Calculated properties

Formula, Space group, System, Functional, Remark, Result
GaN, -, "substitutional Mn on the Ga site complexed with a Ga monovacancy, charge -3, spin 2, about Cs symmetry, nucleus: Mn with 4 N at 1.83 to 2.07 Å, part of the defect and with the most spin", DD-PBE0 on HSE06 geometries, not checked against measurements; may be spin-contaminated, nuclear quadrupole coupling constant of ⁵⁵Mn -30.9 MHz
diamond cubic Si, Fd-3m, "Au on Si's site next to interstitial Mn, charge +1, spin 3/2, about C3v symmetry, nucleus: Mn with 9 Si at 2.51 to 2.77 Å and 1 Au at 2.57 Å, part of the defect and with the most spin", HSE06, not checked against measurements; may be spin-contaminated; sensitive to the k-mesh, nuclear quadrupole coupling constant of ⁵⁵Mn -29.2 MHz; asymmetry parameter η 0.00
Si2N2O, Cmc21, "Mn on Si's site, charge -2, spin 5/2, about C1 symmetry, nucleus: Mn with 1 O at 1.92 Å and 3 N at 1.99 to 2.02 Å, part of the defect and with the most spin", PBEsol on HSE06 geometries, not checked against measurements, nuclear quadrupole coupling constant of ⁵⁵Mn -29.1 MHz